First-principles data

an O vacancy with added 2 H near the interface of amorphous HfO2 on amorphous Al2O3, 0.1 Å into the amorphous Al2O3 from interface 1; r²SCAN (remark: one site in one model; the passivant doesn't stay bonded at the defect; the defect moves or rebonds away from this site; a nearby site is lower; a lower state of another sort isn't counted; its depth differs with its charge; the same calculation in HSE06 missed its lab check); E(+4/+2) − EV, with EV of amorphous HfO₂: 2.48 eV
O vacancy plus added NH near the interface between amorphous HfO₂ and the amorphous SiO₂ beneath it, 0.3 Å into the amorphous HfO2 from interface 1; HISS (remark: one site in one model; a metastable level in HSE06; includes a wider rearrangement of the stack; the same calculation in HSE06 missed its lab check); E(-1/-2) − EV, with EV of amorphous HfO₂: 4.55 eV